Simulation summary

With r²SCAN, we obtain for Zr3Co2In2 (No. 65) a ħω_p of 2.65 eV, a root mean square (RMS) electron velocity on the Fermi surface of 3.58 ×10⁵ m/s, a ρλ of 27.8 ×10⁻¹⁶ Ω m², an ωp,min of 1.53 eV, a Drude plasma energy (maximum over directions) of 3.17 eV and a ρλ along the most favorable axis of 21.5 ×10⁻¹⁶ Ω m². Calculations on Sc2Zn6Si3 (P-62m) with r²SCAN yield a ħω_p of 2.22 eV, a root mean square (RMS) electron velocity on the Fermi surface of 3.91 ×10⁵ m/s, a ρλ of 41.7 ×10⁻¹⁶ Ω m², an ωp,min of 2.07 eV, a Drude plasma energy (maximum over directions) of 2.48 eV and a ρλ along the most favorable axis of 34.5 ×10⁻¹⁶ Ω m².